{"compound": "KCdSbBr6", "space_group": "P312", "method": "DFT (r2SCAN)", "highest Γ-point phonon frequency of the simulation cell [cm^-1]": 172.9}
{"compound": "Sn₃TaC", "space_group": "Pm-3m, #221", "method": "HISS", "electronic DOS in a window of about ±0.2 eV centered on the Fermi energy [states/eV per atom]": 0.487, "Voigt–Reuss–Hill shear modulus [GPa]": 21.06, "polycrystalline Young's modulus (Hill) [GPa]": 59.35, "second-order elastic constant C11 [GPa]": 150.7, "second-order elastic constant C12 [GPa]": 88.06, "second-order elastic constant C44 [GPa]": 16.06}
{"compound": "HfAgCuIn", "space_group": "F-43m, #216", "method": "SCAN", "cell volume per atom [A^3/atom]": 17.2}
{"compound": "calcium peroxide (CaO₂)", "space_group": "Cmcm, #63", "method": "DFT (PBEsol)", "calculated E_gap [eV]": 2.39}
{"compound": "TaNO", "space_group": "C2/m", "system": "-4.5% uniaxial strain along [001], other dimensions held", "method": "DFT (r2SCAN)", "static k value": 43.5}
{"compound": "ordered Cs₀.₅Rb₀.₅CaP", "space_group": "P4mm, #99", "method": "DFT (LDA)", "enthalpy of formation [eV per atom]": -0.88}
{"compound": "Rb₂TlInO₄", "space_group": "P2/m, #10", "system": "+2% biaxial strain in the (010) plane, other dimensions held", "method": "DFT (PBEsol)", "calculated E_gap [eV]": 1.13}
{"compound": "ordered In₀.₅Al₀.₅P₀.₂₅As₀.₇₅", "space_group": "R3m, #160", "method": "B1WC", "calculated E_gap [eV]": 1.65}
{"compound": "AgAl3", "space_group": "C2/c", "method": "hybrid DFT (HSE06)", "electronic DOS in a window of about ±0.2 eV centered on the Fermi energy [states/eV per atom]": 0.284}
{"compound": "Li₂MgCl₄", "space_group": "Cmmm, #65", "method": "SCAN+rVV10", "enthalpy of formation [eV per atom]": -2.18}
{"compound": "Au₃AgCu₂", "space_group": "P4/mmm, #123", "system": "on the lattice of Pd3AgCu2", "method": "DFT (PBEsol)", "remark": "doubtful", "bare c-axis plasma frequency ωp,c [eV]": 8.020}
{"compound": "CdPb₃Se₃Te", "space_group": "R3m, #160", "method": "PET-MAD-S 1.6 (machine-learned potential)", "second-order elastic constant C44 [GPa]": 11.24, "ν_VRH": 0.340, "longitudinal wave velocity of the polycrystalline aggregate [km s⁻¹]": 2.215, "polycrystalline transverse sound velocity [km s⁻¹]": 1.091, "Debye temperature ΘD from the average sound velocity [K]": 113.9}
{"compound": "Zr₂TiSSe₅", "space_group": "Cm, #8", "method": "vdW-DF-cx", "remark": "doubtful: it includes the strain energy of another functional's geometry", "enthalpy of formation [eV per atom]": -1.33}
{"compound": "BaZn2MgSi2O8", "space_group": "P-3", "method": "DFT (PBEsol)", "enthalpy of formation [eV per atom]": -2.56}
{"compound": "alpha-tin selenide", "system": "+4.5% shear strain between [010] and [100]", "method": "rVV10", "remark": "without LO-TO splitting", "ω_max(Γ) [cm^-1]": 174}
{"compound": "tritin tetroxide (Sn₃O₄)", "space_group": "P2₁/c, #14", "system": "+3.6% biaxial strain in the (100) plane", "method": "r2SCAN+rVV10", "elastic strain energy [meV/atom]": 20.75, "average in-plane stress (tensile positive) [GPa]": 5.366}
{"compound": "RuPtAgAl3", "space_group": "Amm2", "system": "on the lattice of RuPtCuAl3", "method": "BLYP", "electronic DOS in a window of about ±0.2 eV centered on the Fermi energy [states/eV per atom]": 0.485}
{"compound": "In₅NP₄", "space_group": "R3m, #160", "system": "+3% uniaxial strain along [0001]", "method": "DFT (PBEsol)", "remark": "without LO-TO splitting", "ω_max(Γ) [cm^-1]": 475}
{"compound": "titanite-type CaSi₂O₅", "space_group": "C2/c, #15", "method": "DFT (r2SCAN)", "ε∞ (isotropic average)": 3.095, "long-wavelength index of refraction (isotropic average)": 1.759}
{"compound": "Be6S5O", "space_group": "P31m", "system": "+1.6% biaxial strain in the (0001) plane", "method": "PBEsol+D3(BJ)", "cell volume per atom [A^3/atom]": 12.7}
{"compound": "magnesium orthogermanate (Mg₂GeO₄)", "space_group": "Imma, #74", "system": "on the lattice of Mg2SiO4", "method": "SevenNet-l3i5 (machine-learned potential)", "lowest ω_opt(Γ) (< 0 if imaginary) [cm^-1]": 151.4}
{"compound": "HfSi2GeO8", "space_group": "Cmm2", "method": "DFT (PBEsol)", "static k value": 33.8}
{"compound": "columbite-type tin dioxide", "system": "+2.4% biaxial strain in the (001) plane, other dimensions held", "expt.": "unstrained SnO2 (P42/mnm): refractive index = 2 (mean index); unstrained SnO2 (rutile, P42/mnm): electronic permittivity = 4", "method": "DFT (PBEsol)", "remark": "doubtful", "ε∞ (isotropic average)": 5.241, "long-wavelength index of refraction (isotropic average)": 2.289}
{"compound": "AgCd₂AlS₄", "space_group": "I-42m, #121", "method": "WC", "remark": "doubtful: it includes the strain energy of another functional's geometry", "enthalpy of formation [eV per atom]": -0.72}
{"compound": "SrAsH", "space_group": "P2₁/m, #11", "system": "+1.6% biaxial strain in the (010) plane", "method": "hybrid DFT (HSE06)", "maximum distance from Sr to its first-shell neighbors [angstrom]": 2.769, "ε⊥ (normal to the (010) plane) [%]": -1.046}
{"compound": "Ca₄Sn₃As₅", "space_group": "Cm, #8", "method": "DFT (r2SCAN)", "electronic DOS in a window of about ±0.4 eV centered on the Fermi energy [states/eV per atom]": 0.341, "highest Γ-point phonon frequency of the simulation cell [cm^-1]": 240.6, "alloy formation enthalpy from the Cmcm parent compounds CaSn₂ and CaAs₂ [meV/atom]": 14.98}
{"compound": "Nb₂WAl", "space_group": "Fm-3m, #225", "method": "PET-OMAD-S (machine-learned potential)", "remark": "doubtful: the cell is unstable against strain in DFT", "B0 [GPa]": 176}
{"compound": "NbNi₂", "space_group": "Immm, #71", "system": "+3.6% biaxial strain in the (001) plane", "method": "vdW-DF-cx", "calculated E_gap [eV]": 0.00}
{"compound": "Tl₂GeClBr₃", "space_group": "Immm, #71", "method": "DFT (r2SCAN)", "electron band mass [m_0]": 0.16}
{"compound": "KAgHfF6", "space_group": "P312", "method": "DFT (r2SCAN)", "ε∞ (isotropic average)": 2.051, "long-wavelength index of refraction (isotropic average)": 1.432, "refractive index difference ne − no": -0.066}
{"compound": "TaCu₃", "space_group": "Fm-3m, #225", "method": "MACE-MPA-0 (machine-learned potential)", "enthalpy of formation [eV per atom]": 0.12}
{"compound": "LiZnSb", "space_group": "F-43m", "method": "DFT (PBEsol)", "calculated E_gap [eV]": 0.79}